Simulation summary

Calculations on a shorted capacitor of wurtzite Ga0.67Sc0.33N (0001) between Hf-ended HfN(111) electrodes (8 cation planes thick, ordered alloy with zigzag chains of the rarer cation, rock-salt HfN strained to fit the film, single domain) with LDA on r²SCAN+rVV10 geometries (remark: the same calculation in r2SCAN+rVV10 missed its lab check; an interface reacted; sensitive to the k-mesh; includes any change in the interface's bonding) yield an n-type SBH difference between polarization states (away from minus toward the electrode) of 0.26 eV.
With HSE06 on r²SCAN geometries, we obtain for a Zn atom (bonded to 3 O; 3.75 Å from the defect) at an O vacancy (charge +2; the missing O was bonded to 4 Zn; nearest metals Zn at 2.1 Å, Zn at 2.4 Å, Zn at 2.5 Å, Zn at 3.1 Å and Zn at 3.2 Å) in amorphous In-Zn mixed oxide with a molar In-to-Zn ratio of 1:5 (remark: such values missed their lab check; a learned potential made the glass; includes a lasting rearrangement of the glass) a ⁶⁷Zn quadrupole coupling C_Q (eQV_zz/h) of 52.4 MHz.
Calculations on Al-site Mo (Mo_{Al}) in α-Al2O3 in R-3c (charge 0, spin 3/2, about C3 symmetry, nucleus: O with 3 Al at 1.84 to 2.02 Å and 1 Mo at 2.08 Å, 2.08 Å from the atom with the most spin, mean of 3 alike) with r²SCAN on HSE06 geometries (remark: in a test radical the isotropic part was over 25% off the all-electron value) yield a ¹⁷O Fermi contact term of -3.06 MHz and an A_dip(¹⁷O) (A∥ = A_iso + 2A_dip) of 1.42 MHz.
With BEEF-vdW on rev-vdW-DF2 geometries, we obtain for an ordered monolayer of the aminosilane C22H49NSi (O-H* + R-SiMe2(NMe2) → O-SiMe2R* + HNMe2, R = octadecyl) on hydroxylated monoclinic ZrO2(-111) with 4.5 bridging OH per nm² (molecular coverage 2.25 nm⁻², 1 per periodic cell) (remark: not checked against measurements; includes a rearrangement of the surface) an energy of reaction per attached molecule starting from the unfunctionalised substrate and the gas (negative if downhill) of -2.08 eV.
With r²SCAN, we obtain for an O vacancy in amorphous In2O3 (in cells of 150 atoms) (EF at the CBM, referenced to ½O2) (remark: a learned potential made the glass; not checked against measurements; some of its traps are shallow in r2SCAN, and may ionise in a larger cell) a formation energy spread (1σ) over sites at charge 0 of 0.54 eV.
With r²SCAN, we obtain for a Zn atom (bonded to 4 O; 3.85 Å from the defect) at an O vacancy (charge 0; the missing O was bonded to 1 Ga and 2 Zn; nearest metals Ga at 1.5 Å, Zn at 1.5 Å, Zn at 1.8 Å, Ga at 3.1 Å and Zn at 3.2 Å) in amorphous Ga-Zn mixed oxide with a molar Ga-to-Zn ratio of 1:5 (remark: not checked against measurements; a learned potential made the glass; with the core hole its sign may differ) a ΔEB(Zn 1s, initial state) with respect to the pristine-film Zn average of 0.01 eV and an initial-state Zn 1s core-level binding energy shift relative to the same atom in the defect-free structure of 0.10 eV.
Calculations on polar Pca2₁ HfO2 with cation-site fractions of 6.25% Y and 3.12% Mo (at zero stress, single quasirandom Hf29Y2MoO64 supercell without domain walls, tensor axes: 1 long axis, 3 along P (P = 0 in fluorite)) with LDA (remark: not checked against measurements) yield a piezoelectric charge constant d33 of -2.7 pm/V, a piezoelectric charge constant d31 of -1.9 pm/V, a piezoelectric charge constant d32 of -1.9 pm/V, a piezoelectric charge constant d15 of -1.7 pm/V, a piezoelectric charge constant d24 of 8.2 pm/V and a d33,f of a substrate-clamped film along the c axis of -3.98 pm/V.
Calculations on SiH2Cl2 adsorbed on Si-terminated MnP-type RhSi(011) (axes b < a < c) precovered with 4.4 PF3 per nm² (cell cross-section 1.58 nm^2) with r²SCAN+rVV10//rev-vdW-DF2 (remark: the same calculation in rev-vdW-DF2 missed its lab check on clean surfaces; an adsorbed state may be short-lived) yield an adsorption energy difference from the bare surface (positive if weaker) of 0.18 eV.
Calculations on the reaction SiH4* → SiH3* + H* on Mo(321) precovered with 6.3 I per nm² (1.11 nm² cell) with rev-vdW-DF2 (remark: this method missed its lab check on clean surfaces' barriers; the clean surface's value is doubtful) yield a ΔEa,app (covered − clean), with gas-phase reference states of 1.14 eV.
With HSE06 ΔSCF on r²SCAN+rVV10 geometries, we obtain for a surface O atom (bonded to 4 Mg, and to Mo of the adsorbate; 0.5 Å above the adsorbate-free surface's top heavy atom) beside intact adsorbed MoF6 on clean MgO(100) (adsorption density 0.71 nm⁻²) (remark: its lab check passed, but had no case like this; a bond of the surface opens; less sure, as electrons probably drifted into a level that the hole pulls down) an EB(O 1s) (adsorbate-free surface E_vac = 0, calibrated to one experimental line) of 535.50 eV and a binding energy offset of the oxygen 1s photoemission peak from the substrate's own peak of 1.80 eV.
With binary-encounter-Bethe (BEB) theory on G0W0 levels//ωB97X-D3(BJ), we obtain for gaseous CuH (name: copper monohydride) (remark: not checked against measurements) an electron-impact ionisation rate coefficient for Maxwellian electrons at kT = 2 eV of 1.7e-16 m³/s, an electron-impact ionisation rate coefficient for Maxwellian electrons at kT = 3 eV of 1.2e-15 m³/s, an electron-impact ionisation rate coefficient for Maxwellian electrons at kT = 5 eV of 6.8e-15 m³/s and an electron-impact ionisation rate coefficient for Maxwellian electrons at kT = 10 eV of 3.1e-14 m³/s.
Calculations on an In atom (neighbours O at 2.05, 2.10, 2.12 and 2.16 Å; nearest metal In at 3.13 Å; 2.19 Å from the defect) at an O vacancy (charge +1; the missing O was bonded to 3 In; nearest metals In at 2.2 Å, In at 2.3 Å, In at 2.8 Å, Zn at 3.6 Å and In at 3.7 Å) in amorphous mixed oxide of indium, gallium and zinc in the atomic proportions 10:1:1 with r²SCAN (remark: not checked against measurements; a learned potential made the glass; it may ionize in a larger cell; this method's Ga and In couplings were 30 to 70% too small in two measured radicals; the isotropic part lacks core polarization; this form is never the stable one in HSE06) yield an isotropic ¹¹⁵In HFCC of 918 MHz, a ¹¹⁵In hyperfine coupling tensor principal component (smallest in magnitude) of 890 MHz, a middle eigenvalue of the In-115 hyperfine matrix (ordered by magnitude) of 891 MHz and a largest-magnitude principal value of the ¹¹⁵In hyperfine tensor of 974 MHz.